Formula & Space group & Method & Percent change of axes for 1 percent of volume (a) & Percent change of axes for 1 percent of volume (b) & Percent change of axes for 1 percent of volume (c) \\
\hline
N4Sc3Zr & Cmmm, No. 65 & DFT (r2SCAN) & 0.33 & 0.34 & 0.33 \\